Computed values

Formula & Space group & Case & Theory & Result \\
\hline
NbW2B3 & Cmcm, orthorhombic & - & r2SCAN+D4 & calculated density 12.90 g/cc; formation energy with respect to competing phases 1 meV atom⁻¹; N(EF) 0.34 per eV per atom \\
K2LaS2 & P-3m1, trigonal & - & r2SCAN & E_f -1.73 eV per atom \\
BePo & P63mc & temperature: 300, bands: hse06, carriers: holes, doping: 19 & r2SCAN's bands fitted to HSE06's (with spin-orbit coupling) & bandgap of the input band structure (HSE06 with SOC) 1.52 eV \\
CsRb4SnP3 & P21/c, monoclinic & - & r2SCAN+rVV10 & lattice thermal conductivity along the a axis at 300 K from the Boltzmann transport equation with r2SCAN 0.49 W/m·K; κ_lat,b (300 K, BTE, r2SCAN) 0.44 W/m·K; phonon thermal conductivity along the c axis at 300 K from r2SCAN Boltzmann transport calculations 0.46 W/m·K; Λ50 at 300 K (phonon BTE, r2SCAN) 20.4 nm; mean κ_lat at 300 K with no phonon–isotope scattering (r2SCAN phonon BTE) 0.46 W/m·K; fractional four-phonon contribution to the inverse lifetime of heat-carrying phonons at 300 K from Boltzmann transport theory at the r2SCAN level 9.2 % \\
Au4Ga3 & I-43d, cubic & - & r2SCAN & calculated density 13.27 g/cc; formation energy with respect to competing phases 98 meV atom⁻¹; cohesive energy 3.27 eV per atom; N(EF) 0.37 per eV per atom \\
(100) SrGa2O4 surface & P21, monoclinic & - & r2SCAN & IP 5.42 eV \\
LaRhSn & P-62m & - & r2SCAN, from the Fermi surface & average unscreened plasma frequency 2.71 eV \\
Cu2V2O7 & P-1 & - & r2SCAN+U & phonon mean free path at 50% cumulative lattice thermal conductivity at 300 K (BTE, r2SCAN+U) 24.4 nm; four-phonon scattering fraction for heat-carrying modes at 300 K from the Boltzmann transport equation with r2SCAN+U 16.0 % \\